At the transition-state theory on r²SCAN+rVV10 level, the reaction [C2H5S]* + Hf(NMe2)4 → NMe2* + [C2H5S]Hf(NMe2)3 (Hf(NMe2)4 = tetrakis(dimethylamido)hafnium) at a full inhibitor layer of ethanethiol (bound by EtSH → C2H5S* + ½ H2; 6.3 per nm²), less one molecule per cell, on pristine Ru(0001) (1.57 nm² slab cell, gas phase at 10 Pa) (remark: not checked against measurements; from a constrained structure, not a true saddle; with estimated vibrations) shows a log10 of the prefactor of the reaction from the adsorbed state in s⁻¹ at 250 °C of 8.6 and a lg(k/s⁻¹) for the reaction starting from the adsorbed state, 250 °C of -21.8.

At the ωB97M-V//ωB97X-D3(BJ) level, gaseous GaMe2(SiCl3) (name: dimethyl(trichlorosilyl)gallium) shows an energy of the optimised cation relative to the vertically ionised molecule of -0.87 eV and an anion energy change on optimisation from the neutral molecule's geometry of -0.59 eV.

At the HSE06-D3(BJ)//r²SCAN+rVV10 level, the reaction O-H* + HfCl4 → O-HfCl3* + HCl at a full inhibitor layer of butyl(dimethylamino)dimethylsilane (bound by SiMe2(nBu)(NMe2) + H* → SiC6H15* + C2H7N; 2.1 per nm²), less one molecule per cell, on amorphous SiO2 with 4.1 OH per nm² (1.45 nm² cell) (remark: not checked against measurements; one patch of a glass that a learned potential made; the slab has a lower form) shows a transition-state energy referenced to the reactants at infinite separation of -0.44 eV, an activation barrier from the adsorbed state of 0.61 eV, a change in transition-state energy due to the inhibitor (inhibited − uninhibited, most favorable site on each) of 0.29 eV, a reaction energy from the separated reactants to the adsorbed products of -0.80 eV and a reaction energy including product desorption, relative to the separated reactants of -0.50 eV.

According to r²SCAN+rVV10, fluorinated monoclinic HfO2(001) with 7.6 bridging F/nm², after adsorption of 0.9 HF/nm² (A = 1.05 nm² per surface cell) (remark: the starting surface has a lower form) has a mean Bader charge per added fluorine atom bonded to 1 Hf of -0.71 e and a d(F-Hf), mean for added F bonded to 1 Hf of 1.922 Å.

At the ωB97M-V/SMD//B3LYP-D4 level, aqueous-phase scission of the silicon–germanium bond in SiH2(OH)-Ge(SiH3)3 (a molecular model for SiGe) by the OH⁻ ion (3 extra explicit H2O, [etchant] = 1 M, direct route, no adduct) (remark: this method missed its lab check; the change with temperature is unreliable; ωB97M-V's barriers for Ge and SiGe are far above those from measured etch rates) shows a Gibbs free energy barrier at 80 °C (largest rise from the reactants or any preceding minimum) of 63.1 kJ/mol and a log10(k_Eyring/s⁻¹) per bond at 80 °C with 1 mol/L etchant of 3.5.

According to r²SCAN+rVV10//rev-vdW-DF2, the reaction Rh(CH2CHCH2)* → Rh* + CH2CHCH2* on Si-terminated MnP-type RhSi(011) (axes b < a < c) (remark: this method puts whole depositions too far uphill) has an energy of reaction with all species adsorbed separately of 0.86 eV.

At the HSE06 on r²SCAN geometries level, an O atom (bonded to 2 Ga and 1 Zn; 3.67 Å from the defect) at an O vacancy (charge +2; the missing O was bonded to 2 In and 1 Zn; nearest metals In at 2.2 Å, Ga at 2.4 Å, Zn at 2.7 Å, Ga at 3.0 Å and In at 3.0 Å) in amorphous-phase InGaZnO4 (remark: such values missed their lab check; a learned potential made the glass) shows a ¹⁷O quadrupolar coupling constant C_Q of 5.88 MHz.

According to hybrid DFT (HSE06), an O-O dimer formed by self-trapped holes (peroxide, defect charge +2) in an amorphous oxide with cation ratio In:Ga:Zn = 4:2:3 (Fermi level at the conduction band minimum, against the perfect film) (remark: a learned potential made the glass; not checked against measurements, and a related check on crystals missed) has a standard deviation over sites at the top of the valence band of the formation energy (charge +2) of 0.38 eV.

At the r²SCAN+rVV10 on rescaled rev-vdW-DF2 geometries level, O in place of one Co atom 4.1 Å below the Al/Co-terminated CoAl(110) surface (O relaxes off the site) (remark: the same calculation in rev-vdW-DF2 missed its lab check on pure metals; the slab may have a lower magnetic state) shows a substitutional formation energy (O from H2O(g) − H2(g), Co to ferromagnetic solid Co) of 1.81 eV.

At the DFT (r2SCAN) level, brittle cleavage parallel to the (110) crystallographic plane of orthorhombic TiSi2 (Fddd, orthorhombic) (C54 cell with b < a < c, bulk interplanar distance d = 0.72 Å at the cut, Si top layer on both cleavage surfaces) (remark: r2SCAN probably overstates the clean faces' magnetism) shows a tensile stress across the cleavage plane when rigidly opened by 1.05 Å of 27.5 GPa, a tensile stress across the cleavage plane when rigidly opened by 1.4 Å of 20.6 GPa, a tensile stress across the cleavage plane when rigidly opened by 1.9 Å of 10.4 GPa, a tensile stress across the cleavage plane when rigidly opened by 2.6 Å of 3.63 GPa and a tensile stress across the cleavage plane when rigidly opened by 3.6 Å of 1.03 GPa.

According to HSE06 on r²SCAN geometries, a Ga atom (bonded to 4 O; to 5 O without the defect; 2.14 Å from the defect) at an O vacancy (charge +2; the missing O was bonded to 3 Ga; nearest metals Ga at 2.1 Å, Ga at 2.6 Å, Ga at 2.7 Å, Ga at 3.1 Å and Ga at 3.4 Å) in amorphous In-Ga mixed oxide with a molar In-to-Ga ratio of 1:5 (remark: such values missed their lab check; a learned potential made the glass; includes a lasting rearrangement of the glass) has a ⁷¹Ga C_Q of -22.9 MHz.

According to ωB97M-V/SMD//B3LYP-D4, the second intermediate in the aqueous cleavage of the Si-N bond of Si(NH2)3-NHSiF3 (a cluster model of silicon nitride) by HF (3 further explicit waters, etchant at 1 mol/L, associative path; at this point: adduct) has a WBI of the Si–N bond to the leaving group of 0.72, an IAO charge on the central Si atom of 1.80 e, a leaving-nitrogen IAO charge of -1.22 e and a Si-F WBO (newly formed bond) of 0.47.